DFT results

At the r2SCAN meta-GGA level, TiCuSn (space group No. 186) shows a cell volume per atom of 17 Å³ per atom.